Cr(NH3)3Br3 in P-1, No. 2 / r²SCAN+U+rVV10 / width of the fully spin-polarized energy window below the VBM 0.03 eV / width of the fully spin-polarized energy window above the CBM 1.38 eV
K3Na3Nb8O15(PO4)5 in R32, No. 155 / DFT (r2SCAN) / width of the fully spin-polarized energy window below the VBM 3.17 eV / width of the fully spin-polarized energy window above the CBM 0.10 eV
ScV2O6 in Cm, No. 8 / r²SCAN+U / width of the fully spin-polarized energy window below the VBM 2.15 eV / width of the fully spin-polarized energy window above the CBM 0.07 eV
Tl9GdTe6 in I4/m, No. 87 / r²SCAN+rVV10 / width of the fully spin-polarized energy window below the VBM 0.02 eV / width of the fully spin-polarized energy window above the CBM 0.00 eV
ZnMnIn2O6 in R3, No. 146 / r²SCAN+U / width of the fully spin-polarized energy window below the VBM 0.05 eV / width of the fully spin-polarized energy window above the CBM 0.79 eV
Mn3Si2Se6 in P-31c, No. 163 / DFT (r2SCAN) / width of the fully spin-polarized energy window below the VBM 0.25 eV / width of the fully spin-polarized energy window above the CBM 0.37 eV
rhombohedral chromium tribromide / r²SCAN+U+rVV10 / width of the fully spin-polarized energy window below the VBM 0.22 eV / width of the fully spin-polarized energy window above the CBM 1.27 eV
Ca6Ni5O15 in C2 / r²SCAN+U / width of the fully spin-polarized energy window below the VBM 0.68 eV / width of the fully spin-polarized energy window above the CBM 0.23 eV
Mg30SnVO32 in P4/mmm, No. 123 / r²SCAN+U / width of the fully spin-polarized energy window below the VBM 0.10 eV / width of the fully spin-polarized energy window above the CBM 0.05 eV
MgTaMoO6 in P42nm / r²SCAN+U / width of the fully spin-polarized energy window below the VBM 0.75 eV / width of the fully spin-polarized energy window above the CBM 0.53 eV
UNp2O6 in Immm, No. 71 / r²SCAN+U / width of the fully spin-polarized energy window below the VBM 2.46 eV / width of the fully spin-polarized energy window above the CBM 0.95 eV
La2ScVS6 in P2_1/c, No. 14 / DFT (r2SCAN) / width of the fully spin-polarized energy window below the VBM 0.54 eV / width of the fully spin-polarized energy window above the CBM 0.90 eV